Computed values

With harmonic transition-state theory on RPBE//rev-vdW-DF2, we obtain for AlH2(N(CH3)2)(a) → AlH(N(CH3)2)(a) + H(a) on molybdenum(110) a decadic logarithm of the forward rate coefficient in s⁻¹ at 200 °C of 12.7, a decadic logarithm of the forward rate coefficient in s⁻¹ at 300 °C of 12.7, a decadic logarithm of the forward rate coefficient in s⁻¹ at 400 °C of 12.7 and a reactive sticking coefficient at 300 °C (log10) of 0.0.

Calculations on the gas-phase reaction InCl3(py) → InCl3 + pyridine (py: pyridine) with a collision-limit estimate on CCSD(T)//PBE0-D3(BJ) (remark: not checked against measurements) yield a log10 of an upper bound on the high-pressure rate constant in s⁻¹ at 200 °C of 2.6, a log10 of an upper bound on the high-pressure rate constant in s⁻¹ at 300 °C of 5.3 and a log10 of an upper bound on the high-pressure rate constant in s⁻¹ at 400 °C of 7.2.

With HSE, we obtain for Zr_{i} in monoclinic ZrO2 (No. 14) (charge +3, spin 1/2, about C1 symmetry, nucleus: O with 4 Zr at 2.03 to 2.25 Å, 2.03 Å from the atom with the most spin) an isotropic part of the ¹⁷O hyperfine tensor of -1.32 MHz, an A_dip(¹⁷O) (A∥ = A_iso + 2A_dip) of -3.90 MHz, an electric quadrupole interaction constant eQV_zz/h of O-17 of -2.18 MHz, a quadrupole asymmetry parameter of 0.41, a spin-up minus spin-down electron count in the atom's Voronoi cell of 0.028 electrons and an atomic p spin population ρ_p (PAW sphere) of 0.013 electrons.

With r2SCAN+rVV10, we obtain for one Ne atom in SiBCN (amorphous, 8 at% H, model formula Si28B24N54C8H10) (guest stationary in the most stable position of one cell, its centre 3.16 Å from the nearest atom of the empty glass, nearest guest–host pair Ne–H at 3.17 Å) (remark: the glass is a bond-switching model) a highest harmonic vibrational wavenumber of the guest in the rigid glass of 70 cm^-1, a 2nd highest harmonic normal-mode frequency of the gas species with the glass network fixed of 50 cm^-1 and an ω_harm of the guest (3rd highest mode, fixed host) of 50 cm^-1.

Calculations on Ar_{i} in InAs (Δμ_i = 0 for all elements, relative to the elemental phases) with rev-vdW-DF2 with HSE06 band edges (remark: a lower state may be missing; not checked against measurements) yield a midgap formation energy of 2.98 eV and a lowest-formation-energy charge state at midgap of 0.00 e.

Calculations on CO2* on Cu(111) with RPBE//rev-vdW-DF2 (remark: the same calculation in rev-vdW-DF2 missed its lab check) yield a binding energy to the surface (negative if bound) of 0.08 eV and a reaction energy to form it from the gases H2O, CH4 and H2 of 2.10 eV.

With optB88-vdW//rev-vdW-DF2, we obtain for the reaction CHCOH* → CCOH* + H* on Ru(0001) (remark: not checked against measurements) a surface reaction energy ΔE, each adsorbate in its own cell of 0.07 eV.

With r2SCAN+rVV10, we obtain for MoCl5 adsorbed on a full inhibitor layer of acetic acid (bound by AcOH + OH* → C2H3O2* + H2O; 5.7 per nm²), less one molecule per cell, on wurtzite-structure (B4) CoO(0001) with 5.7 bridging OH per nm², standing in for the native oxide of cobalt (A = 1.40 nm² per cell) (remark: not checked against measurements; it binds more strongly between the inhibitors) an adsorption energy for molecular (undissociated) adsorption, negative if favourable of -1.49 eV.